Calculated properties

At the rev-vdW-DF2 level, rhombohedral chromic bromide (remark: doubtful) shows an electron band mass of 2.01 mₑ.

At the r2SCAN level, a two-dimensional structure of Sn3S2Se4 (C2/m) (N = 2 layers) (remark: doubtful) shows an electron band mass of 0.34 mₑ.